At the B2GP-PLYP-D3(BJ)//ωB97X-D3(BJ) level, the polar dissociation of an isolated GaH(OH) molecule to Ga(OH)⁺ and H⁻ by electron impact (remark: not checked against measurements) shows a thermochemical threshold energy at 0 K of 10.05 eV.
At the PBE0-D3(BJ)//ωB97X-D3(BJ) level, the polar dissociation of an isolated (COF)2 molecule to OCFCO⁺ and F⁻ by electron impact (parent molecule: oxalyl fluoride) (remark: not checked against measurements) shows a thermochemical threshold energy at 0 K of 10.59 eV.